Computed values

| Crystal | Symmetry | Case | Method | Result |
|---|---|---|---|---|
| Zn3GaOF7 | Imm2 | - | HSE06 | atomic volume 12 Å^3/atom |
| 3C-silicon carbide | F-43m | - | derived from HSE06, and from the study of doping limits (r2SCAN, against HSE06's band edges) | energy difference between the n-type and p-type doping limits 5.16 eV |
| Rb3Rh2I9 | R3m | (0001)-oriented surface | r2SCAN+rVV10 | electron affinity χ from a semilocal functional 4.50 eV; E_vac − E_VBM (semilocal DFT) 5.61 eV |
| NbPtAl | Cmcm | (101) surface | r²SCAN | work function 4.4 eV |
| CaMgMnO4 | Pmc21 | - | r2SCAN+U | theoretical density 4.26 g cm⁻³ |
| Rb3MnRh2Sn4O14 | P-1 | - | HSE06 | calculated direct gap Eg^dir 3.12 eV |
| PbBiAl2O5F | P4/m | - | r²SCAN | weighted surface energy of the Wulff shape 0.41 J/m²; surface area fraction of the dominant form on the equilibrium crystal shape 81 %; flatness of the Wulff construction 1; crystal elongation from the Wulff construction 2.44; Wadell sphericity of the Wulff polyhedron 0.77; formation energy of a 5-nanometer particle -2.353 eV per atom |
| V15OsB16 | Pm | - | r²SCAN | G 240 GPa; Young's modulus 566 GPa |
| CoNi3 | R-3m | (0001)-oriented surface | r²SCAN | work function 4.8 eV |
| Sr2Mn2O4Se | Pnma | - | HSE06 | highest magnetic moment on any atom 3.20 μB; spontaneous magnetization 0.00 T; FM stabilisation energy against the most favourable competing order -80 meV per magnetic atom |
| MnCoPtSn | Pmmn | - | r²SCAN | highest magnetic moment on any atom 3.89 μB; spontaneous magnetization 1.06 T; absolute DOS spin polarization at EF 41 %; FM stabilisation energy against the most favourable competing order 23 meV per magnetic atom |
| Y2ScN3 | P-3m1 | - | r²SCAN | bulk modulus K 181 GPa |
| Zr3Si2S | Pmmn | - | r²SCAN | atomic volume 18 Å^3/atom |
| SiN2 | Pa-3 | - | r²SCAN | atomic volume 7 Å^3/atom |
| Cs24Sn7Sb2Te23 | P1 | - | HSEsol | atomic volume 46 Å^3/atom |
| Ca9As2S6 | P-31m | (2-1-12)-oriented surface | r²SCAN | IP 3.7 eV |